Simulation summary

DFT (LDA) run on BaSrAu₃Al₄As [Pmm2] finished: formation energy = -0.68 eV/atom
MACE-MPA-0 (machine-learned potential) run on Ni₇PtAl₄ [Pm] finished: formation energy = -0.56 eV/atom
DFT (LDA) run on BaSrCu₃O₅ [C2/m], ordering with C2/m symmetry, 80% of pairs unlike (remark: doubtful: it includes the strain energy of another functional's geometry) finished: formation energy = -1.77 eV/atom
MACE-MPA-0 (machine-learned potential) run on TaMn₂Ga [Fm-3m] finished: formation energy = -0.24 eV/atom
rev-vdW-DF2 run on HfZr₂S₄Se₂ [P-3m1] finished: formation energy = -1.60 eV/atom
rVV10 run on ScIr₂Ga₄ [R-3m] (remark: doubtful: it includes the strain energy of another functional's geometry) finished: formation energy = -0.55 eV/atom
DFT (r2SCAN) run on Zr₅Mn₃ [P4/mmm] (remark: doubtful: it includes the strain energy of another functional's geometry) finished: formation energy = 0.13 eV/atom
PET-OMat-S (machine-learned potential) run on In₄Al₃NAs₆ [R3m] finished: formation energy = -0.21 eV/atom